Calculated properties

* FePdTi2 in P4/mmm: PBEsol+SOC theoretical band gap 0.00 eV